Computed values

formula & space group & case & functional & remark & E_vac − E_VBM [eV] \\
\hline
Cu2GeS2Te & Imm2 & (100) surface, 7.8 Å film & DFT-HSE06 & - & 5.6 \\
Ba3Sc2Bi4 (110) & C2/m & thickness t = 13.8 Å & DFT-r2SCAN & - & 3.5 \\
CdHgZnSe3 (010) & Cm & thickness t = 8.4 Å & optB86b-vdW & - & 5.7 \\
Cu2ZnBr4 & I-42m & (101) surface, 5.0 Å film & DFT (LDA) & - & 5.6 \\
SrReO3 & C2/m & (110) surface, 15.6 Å film & LAK & - & 3.6 \\
RbNa5As2 (010) & Immm & thickness t = 4.5 Å & DFT-HSE06 & - & 2.9 \\
PdTl2F6 (110) & Fm-3m & thickness t = 6.0 Å & DFT-r2SCAN & - & 7.6 \\
Ca2Pd2Bi (100) & C2/c & thickness t = 9.7 Å & r2SCAN+SOC & - & 2.9 \\
CdHg4S2Se3 (100) & I-4m2 & thickness t = 8.5 Å & vdW-DF3-opt1 & - & 5.5 \\
Ag2TlAsS4 (010) & I222 & thickness t = 10.1 Å & DFT-HSE06 & - & 5.9 \\
CeTi2O6 (11-20) & P-31m & thickness t = 10.1 Å & HSE12 & - & 8.5 \\
strontium trisulfide (SrS3) & P-421m & (100)-oriented surface, thickness t = 6.7 Å & mBEEF & - & 5.9 \\
GeO2 & Cc & (010) surface, 4.5 Å film & DFT-PBEsol & - & 8.3 \\
delta-lithium aluminium oxide (110) & - & thickness t = 8.2 Å & LAK & - & 6.2 \\
Ga3Al2P5 (100) & C2 & thickness t = 17.2 Å & DFT (LDA) & - & 5.0 \\
In2Al2N3P (11-20) & P3m1 & thickness t = 6.8 Å & DFT-HSE06 & - & 5.3 \\
CsICl6 (11-20) & R-3m & thickness t = 15.0 Å & DFT-PBEsol & - & 7.2 \\
AgBi3O4Br2 (110) & Amm2 & thickness t = 3.9 Å & DFT-r2SCAN & - & 6.3 \\
SnPtO4 (110) & I41md & thickness t = 9.3 Å & r2SCAN+rVV10 & - & 7.0 \\
LuSeO3F (010) & P21/m & thickness t = 3.4 Å & DFT-HSE06 & - & 7.3 \\
MgCdSe2 (010) & Cm & thickness t = 8.5 Å & DFT (LDA) & - & 6.2 \\
RhSbSe4 & - & As substituting for Se (next to 1 Rh and 2 Sb) in a sheet, 1 in 24 & HISS & - & 6.4 \\
MgZn3Te4 & - & (11-20) film, about 11 Å thick & optPBE-vdW & - & 5.5 \\
Cd4MnS4Se (100) & I-4 & thickness t = 18.3 Å & DFT-r2SCAN & - & 5.6 \\
HgZnSSe (110) & P2221 & thickness t = 16.3 Å & DFT-HSE06 & - & 6.1 \\
Zn4SSe2Te & R3m & (11-20) surface, 4.0 Å film & rev-vdW-DF2 & - & 5.9 \\
C3A (Ca3Al2O6) & I4/mmm & (101)-oriented surface, thickness t = 7.2 Å & DFT-PBEsol & - & 5.1 \\
Cs3TaO4 & I-42m & (100) surface, 9.2 Å film & DFT-PBEsol & - & 4.4 \\
CaGaI3 & C2/m & (110) surface, 12.9 Å film & DFT-PBEsol & - & 5.8 \\
Bi5SbSe3Te6 & - & neutral Se-on-Te antisite (site 4 of 6) in a sheet, 30-atom cell & HISS+SOC & doubtful & 5.9 \\
RhPCl2 & P3m1 & 2D slab, 1L nanosheet & r2SCAN+rVV10 & doubtful & 7.4 \\
silver(I) permanganate (AgMnO4) & P21/c & (010)-oriented surface, thickness t = 8.3 Å & HSE12s & - & 7.5 \\